Calculated properties

Task: estimate the rev-vdW-DF2 result for Si2Cl6 adsorbed on bare TiN(111), ending in Ti (coverage 1.08 per nm², reacted: split into Si2 (on Ti) and 6 × Cl (on Ti), 6 Si-Cl bonds opened) (remark: the same calculation in r2SCAN+rVV10 missed its lab check; other products may be lower).
Answer: energy change on reactive adsorption of the gas-phase molecule (negative if exothermic) -13.27 eV

Q: What does r²SCAN+rVV10 give for the reaction AlI2* + F* + SiI4(g) → AlI3* + SiFI3(g) at a top Al atom (originally bonded to 4 F and 2 O) on amorphous AlOF (in a rebuilt form of the surface, 1.39 nm² cell) (remark: not checked against measurements; a state may be metastable; one site of one small amorphous model)?
A: The ΔE_rxn for the ligand-uptake step is 1.08 eV.

Q: What does HSE06 give for V_O with 2 added H near the a-SiO2/a-InGaZnO4 interface (1.6 Å into the a-SiO2 from interface 1) (remark: one site in one model; shallow levels aren't counted; the passivant doesn't stay bonded at the defect; includes a wider rearrangement of the stack; its depth differs with its charge)?
A: The stable charge state at the a-InGaZnO4 VBM is 4 e and the thermodynamically stable charge state for E_F at the a-InGaZnO4 CBM is 2 e.

Task: estimate the rev-vdW-DF2 result for splitting of chemisorbed AlFI2 into adsorbed AlFI and an iodine adatom on Al-terminated Al3Ti(110) (remark: this method missed its lab check).
Answer: energy barrier for the surface reaction from the adsorbed initial state 0.18 eV and transition-state level on the energy profile, with the gas-phase reactant as zero -2.22 eV

Task: estimate the HSE06 ΔSCF on r²SCAN+rVV10 geometries result for an N atom (bonded to 2 C and Hf) of intact adsorbed Hf(NMe2)4 on bare a-InGaZnO4 (adsorption density 0.86 nm⁻²) (remark: its lab check passed, but had no case like this; one small patch, and a learned potential made the glass; partly dissociated, with a bond stretched by over 18%).
Answer: N 1s core-electron binding energy (CEBE) from the adsorbate-free substrate's vacuum level on a scale anchored to one measured line 403.68 eV

Q: What does PBE0-D3(BJ)//ωB97X-D3(BJ) give for the gas-phase dissociative electron attachment e⁻ + AlMe2(SMe) → AlMe2⁻ + SMe (remark: not checked against measurements)?
A: The reaction threshold energy from thermochemistry at 0 K is 3.03 eV.

Q: What does r²SCAN ΔSCF on r²SCAN+rVV10 geometries give for a C atom (bonded to 3 H and Si; one of 3 alike) of intact adsorbed SiMe3Cl on TaN(100) (cubic, clean, distorted) (adsorption density 0.65 nm⁻²) (remark: its lab check passed, but had no case like this; the thin slab distorts; the surface is metastable, as it has a lower form; the slab is probably too thin, so it may be 0.4 eV off; at best metastable, as a reacted form is lower; a charge-transfer final state, so the main line may lie higher)?
A: The binding energy E_b of the carbon 1s level with respect to the Fermi energy after calibration to one experimental line is 286.31 eV.

Q: What does PBEsol on r²SCAN geometries give for amorphous W50Si20N30 with one added Ir atom (initially placed in the largest voids and relaxed, averaged over sites) (remark: not checked against measurements; a learned potential made the glass)?
A: The heat of solution relative to bulk Ir is 0.15 eV.